Within DFT (LDA), NaAuCl2 (Amm2) (at 3 GPa) is found to have a D(E) averaged from about 0.2 eV below to about 0.2 eV above EF of 0.081 states/eV per atom.

Within DFT-PBE, Co2GeSi (Pmma, No. 51) is found to have a D(E) averaged from about 0.2 eV below to about 0.2 eV above EF of 1.171 states/eV per atom, a spin polarisation near the Fermi level of -68.88 % and a maximum local spin moment of 0.591 Bohr magnetons.

Pt3Ru5 (P-6m2, No. 187) (+2.4% (0001) biaxial strain, out-of-plane dimension fixed) was studied in DFT-r2SCAN, where its D(E) averaged from about 0.2 eV below to about 0.2 eV above EF equals 1.160 states/eV per atom, its strain energy Es equals 33.81 meV/atom and its mean in-plane normal stress in the tension-positive convention equals 14.89 GPa.

Within rev-vdW-DF2, Cl6IrNi (C2, No. 5) is found to have a D(E) averaged from about 0.2 eV below to about 0.2 eV above EF of 0.635 states/eV per atom, a spin polarisation near the Fermi level of 83.49 % and a maximum local spin moment of 1.048 Bohr magnetons.

Within revTPSS, AsIn4PSb2 (Cm, No. 8) (+3% (001) biaxial strain) (remark: doubtful) is found to have a D(E) averaged from about 0.2 eV below to about 0.2 eV above EF of 0.033 states/eV per atom.

CoNiRu (I4mm, No. 107) (lattice fixed to that of FeCoNi) was studied in DFT-PBEsol (remark: doubtful), where its D(E) averaged from about 0.2 eV below to about 0.2 eV above EF equals 1.431 states/eV per atom and its maximum local spin moment equals 0.694 Bohr magnetons.

Within DFT (LDA), Cu2TlTe2 (I4/mmm) (+1% biaxial strain in the (001) plane) is found to have a D(E) averaged from about 0.2 eV below to about 0.2 eV above EF of 0.364 states/eV per atom.

Within rSCAN, Al2O6ScTi (P-3m1, No. 164) (lattice fixed to that of ScYAl2O6) is found to have a D(E) averaged from about 0.2 eV below to about 0.2 eV above EF of 0.257 states/eV per atom, a spin polarisation near the Fermi level of 100 % and a maximum local spin moment of 0.894 Bohr magnetons.

Within DFT-r2SCAN, IrMoRu5W (Amm2, No. 38) (applied [100]–[001] shear of +1.2%) is found to have a D(E) averaged from about 0.2 eV below to about 0.2 eV above EF of 0.803 states/eV per atom, a strain energy Es of 1.213 meV/atom and a τ of 2.261 GPa.

Sn3Zn3As4 (P-42m) (at 1 GPa) was studied in DFT-PBE (remark: doubtful), where its D(E) averaged from about 0.2 eV below to about 0.2 eV above EF equals 0.251 states/eV per atom.

Within DFT-PBEsol, AlBi2Ga (P3m1, No. 156) (-3% uniaxial deformation along [0001]) is found to have a D(E) averaged from about 0.2 eV below to about 0.2 eV above EF of 0.054 states/eV per atom, a strain energy Es of 7.118 meV/atom and a uniaxial normal stress (compression negative) of -2.366 GPa.

Within WC, NiCuAl4 (P4/mmm) (on the lattice of PtCuAl4) is found to have a D(E) averaged from about 0.2 eV below to about 0.2 eV above EF of 0.362 states/eV per atom.

In (I4/mmm, No. 139) (+1.5% (001) biaxial strain) was studied in DFT-PBE, where its D(E) averaged from about 0.2 eV below to about 0.2 eV above EF equals 0.472 states/eV per atom and its avg. Fermi velocity vF equals 14.17 10⁵ m/s.

Within DFT-PBEsol, HfN (F-43m) is found to have a D(E) averaged from about 0.2 eV below to about 0.2 eV above EF of 0.320 states/eV per atom and an avg. Fermi velocity vF of 7.445 10⁵ m/s.

Within rSCAN, tetragonal MoSi2 (at 16 GPa) is found to have a D(E) averaged from about 0.2 eV below to about 0.2 eV above EF of 0.072 states/eV per atom.

ZrFePd (Imma) was studied in DFT-PBE, where its D(E) averaged from about 0.2 eV below to about 0.2 eV above EF equals 1.102 states/eV per atom, its spin polarisation near the Fermi level equals -39.86 % and its maximum local spin moment equals 2.207 Bohr magnetons.

Within DFT-PBEsol, Al3Zn5 (F222, No. 22) (remark: doubtful) is found to have a D(E) averaged from about 0.2 eV below to about 0.2 eV above EF of 0.327 states/eV per atom.

Within DFT-PBE, B2C2Cd3Pb3 (P-6m2, No. 187) is found to have a D(E) averaged from about 0.2 eV below to about 0.2 eV above EF of 0.419 states/eV per atom.

InS (Fm-3m, No. 225) was studied in PBE+D3(BJ), where its D(E) averaged from about 0.2 eV below to about 0.2 eV above EF equals 0.489 states/eV per atom, its avg. Fermi velocity vF equals 7.779 10⁵ m/s, its isotropic shear modulus μ (Hill approximation) equals 16.39 GPa, its Hill-averaged Young's modulus equals 45.33 GPa, its elastic constant C11 equals 86.14 GPa and its elastic constant C12 equals 53.67 GPa.

Within DFT-PBEsol, Mn3Sn (P63/mmc, No. 194) (+0.5% (0001) biaxial strain) (remark: doubtful) is found to have a D(E) averaged from about 0.2 eV below to about 0.2 eV above EF of 0.968 states/eV per atom and a spin polarisation near the Fermi level of 14.81 %.

Within DFT-r2SCAN, HfPd (Pm-3m) is found to have a D(E) averaged from about 0.2 eV below to about 0.2 eV above EF of 0.831 states/eV per atom and an avg. Fermi velocity vF of 5.878 10⁵ m/s.

Within DFT-PBEsol, GaIn3P4 (I-43m, No. 217) is found to have a D(E) averaged from about 0.2 eV below to about 0.2 eV above EF of 0.367 states/eV per atom.

Within r2SCAN+D4, AgBiLi2 (F-43m, No. 216) (+1.5% [001] uniaxial strain, lateral dimensions fixed) is found to have a D(E) averaged from about 0.2 eV below to about 0.2 eV above EF of 0.022 states/eV per atom.

GeIrPdSi (Pmn21, No. 31) was studied in DFT-r2SCAN, where its D(E) averaged from about 0.2 eV below to about 0.2 eV above EF equals 0.164 states/eV per atom.